DFT results

Ti-Au compound Ti3Au2 (I4/mmm); r²SCAN (remark: metallic, and in good metals electrons carry most of the heat); bulk over shear modulus: 2.58; longitudinal sound speed: 4.52 km/s; transverse sound speed: 2.29 km/s; mean sound speed: 2.57 km/s; Debye temperature: 296 K; minimum lattice thermal conductivity: 0.76 W/(m K)
Hf-Nb-Al compound Hf2NbAl (P4/mmm); r²SCAN; reflectance (450 nm): 57 %; reflectance (550 nm): 53 %; reflectance (633 nm): 56 %; reflectance (650 nm): 56 %